First-principles data

| Compound | Case | Functional | Remark | Result |
|---|---|---|---|---|
| amorphous phase of GeSe | reaction Ge-Se + HCl → Ge-Cl + H-Se of one molecule with one Ge-Se bond, attack at the Ge of one GeSe4 unit, 2.4 Å bond taken as typical, leaving Se shared by 2 Ge with a bridging angle of 98° | r2SCAN+rVV10 | a learned potential made the glass; the highest of 2 saddles; a higher saddle may lie on the way | computed Eg (Γ point, TS) 0.73 eV |
| amorphous phase of Al3O3N | reaction Al-O + HBr → Al-Br + H-O of one molecule with one Al-O bond, attack at Al 5-fold coordinated by O, leaving O 3-fold coordinated by Al at 113° and 124° to the reacting bond, one 1.93 Å bond chosen for low product energy | PBE0-D3(BJ) on r2SCAN+rVV10 geometries | a learned potential made the glass | computed band gap Eg at Γ of the pristine host (no molecule present) 5.61 eV |